Simulation summary

Calculations on the etch step (*O)SiCl3 + HCl(g) + H2O(g) → *OH + H2O(g) + SiCl4(g) (HCl breaking the last Si-O back bond, with H2O as the proton's relay; once the site has reacted with 2 HCl) on a-SiO2 surface with OH coverage of 4.1 nm⁻² (at the silicon atom that originally has one 1.61 Å Si-O bond and 2.01, 2.03 and 2.04 Å Si-Cl bonds, losing the 1.61 Å bond, 1.45 nm² per cell) with transition-state theory on r2SCAN+rVV10 (remark: this method missed its lab check on barriers; a proton is already shared or passed in the adsorbed state; one patch of a glass that a learned potential made; one site of one small amorphous model; the products lie above the transition state; the surface is metastable, as it has a lower form) yield a log10(k/s⁻¹) for barrier crossing from the adsorbed state at 25 °C of -10.8, a log10(k/s⁻¹) for barrier crossing from the adsorbed state at 250 °C of -1.0 and a log10(k/s⁻¹) for barrier crossing from the adsorbed state at 600 °C of 4.3.
With harmonic transition-state theory on optB88-vdW//rev-vdW-DF2, we obtain for the splitting of adsorbed Ta(NH3)F3 into adsorbed Ta(NH3)F2 and one fluorine adatom on the nitrogen-terminated (10-11) plane of epsilon-phase TaN (remark: the same calculation in rev-vdW-DF2 missed its lab check on barriers; the barrier may be too low, as DFT didn't follow the whole path) a decadic logarithm of the forward rate coefficient in s⁻¹ at 200 °C of 11.7, a decadic logarithm of the forward rate coefficient in s⁻¹ at 300 °C of 12.0, a decadic logarithm of the forward rate coefficient in s⁻¹ at 400 °C of 12.3 and a log10(k_rev/s⁻¹) at 300 °C, per site at unit coverages of 5.2.